O-deficient site (V_O) with 2 H added, close to the a-Al₂O₃/a-InGa₃Zn₂O₈ interface, within non-crystalline InGa₃Zn₂O₈, 0.3 Å from interface no. 1
functional: HSE06
remark: one site in one model; includes a wider rearrangement of the stack; a lower structure may be missing; the passivant doesn't stay bonded at the defect; a nearby site is lower; a lower state of another sort isn't counted; an unsure charge correction; its depth differs with its charge; not checked against measurements
binding energy (positive if bound) relative to 2 separate atoms of interstitial H 5.5 Å into the amorphous InGa3Zn2O8 (Fermi level at the VBM of amorphous InGa3Zn2O8): -2.28 eV
binding energy (positive if bound) relative to 2 separate atoms of interstitial H 5.5 Å into the amorphous InGa3Zn2O8 (Fermi level at mid-gap of amorphous InGa3Zn2O8): -2.28 eV